Simulation summary

[r2SCAN+U] F4MnZn in #14 (remark: without LO-TO splitting): highest optical phonon frequency at Γ = 498 1/cm